Computed values

Within rev-vdW-DF2, N(CH3)2* on Al-terminated θ-CuAl2(001) with 13.7 O* per nm² already present (1.46 nm² cell) (remark: the surface itself rearranges; the layer rearranges into a lower form than its reference; the layer has a lower arrangement that the search missed; may include a further rebuilding of the surface) is found to have an adsorbate net charge from Bader charge analysis of -0.80 e, a work function shift upon adsorption of -0.42 eV and a highest harmonic vibrational frequency of the adsorbate of 3043 cm^-1. The reaction Si2H6(g) → Si2H5* + H* (dissociative adsorption) at the two atoms of one dimer (bare Si and bare Si) on clean 2×1 Ge(001) with all top-layer sites occupied by silicon (2.56 nm² cell) was studied in HSE06-D3(BJ)//r²SCAN+rVV10 (remark: not checked against measurements), where its adsorption energy of the reactant before it reacts (negative values mean binding) equals -0.79 eV and its reaction energy from separated reactants to product equals -2.64 eV. I at the As position in zinc-blende gallium monoarsenide [F-43m, No. 216] (charge +2, no free-carrier scattering, 1e20 defects/cm³) was studied in HSE06 (partly with r²SCAN force constants) + T-matrix and Boltzmann transport (remark: the same calculation in r2SCAN missed its lab check on dopants that give free carriers; the defect's scattering is probably a little low), where its κ_L reduction at 300 K equals 47 % and its defect contribution to the thermal resistivity at 300 K equals 19 m K/kW. Within r²SCAN+rVV10, MgCp2 adsorbed on fluorinated monoclinic HfO2(-111), with 18.3 F per nm² (coverage 0.76 per nm², intact) (remark: partly dissociated, with a bond stretched by over 18%; the surface is metastable, as it has a lower form; a bond of the surface opens) is found to have a surface deformation energy of 2.17 eV, an adsorbate contribution to the deformation energy of 2.06 eV, an interaction energy between the distorted adsorbate and distorted surface of -5.26 eV and a nonlocal vdW term of the adsorption energy of -0.40 eV. an isolated slab with 16 metal-atom layers built from bulk ferroelectric Pca21 ZrO2 in the (011) orientation (polar axis c, bare, faces named by its polarization as cut) was studied in r²SCAN+rVV10 (remark: not checked against measurements; the film left that phase as it relaxed, and what it became depends on the search), where its effective coordination number (ECN) in cation layer 1, counting from the positively polarised face equals 5.6, its effective coordination number (ECN) in cation layer 2, counting from the positively polarised face equals 6.5, its effective coordination number (ECN) in cation layer 3, counting from the positively polarised face equals 6.2, its effective coordination number (ECN) in cation layer 4, counting from the positively polarised face equals 6.4, its effective coordination number (ECN) in cation layer 5, counting from the positively polarised face equals 6.2 and its effective coordination number (ECN) in cation layer 6, counting from the positively polarised face equals 6.3. Within r2SCAN, hydrogen-occupied oxygen vacancy (one H) in a-In-Ga-Zn-O, metal atomic ratio In:Ga:Zn = 2:1:2 (mean over sites) (remark: a learned potential made the glass; not checked against measurements) is found to have a lowest saddle-point energy relative to the initial site for one H hop between metals, q = +1 of 1.72 eV. Within r²SCAN+rVV10, the reaction O-SiMe3* + HfCl4 → O-HfCl3* + SiMe3Cl (inhibitor's displacement; following O-H* + SiMe3(NMe2) → O-SiMe3* + HNMe2; the grafted Si is bonded to one O of the surface) on alpha-cristobalite SiO2 (101) surface, single silanol coverage 4.9 /nm² (1.63 nm² cell) is found to have a Hf-O bond length of the newly formed bond in the product of 1.91 Å. the AlCl adsorbate on Mo(110) was studied in r²SCAN+rVV10//rev-vdW-DF2 (remark: the same calculation in rev-vdW-DF2 missed its lab check on binding energies; some starts fell apart, so it may be short-lived), where its harmonic ΔG_ads at 200 °C, 10 Pa equals -2.04 eV, its harmonic ΔG_ads at 300 °C, 10 Pa equals -1.81 eV and its harmonic ΔG_ads at 400 °C, 10 Pa equals -1.58 eV.